Computed values

According to MACE-MPA-0 (machine-learned potential), a neutral Be-on-W antisite defect in intermetallic Be12W (space group I4/mmm) (52-site supercell, μ_W at the W-rich limit) has an energy of formation of 2.58 eV.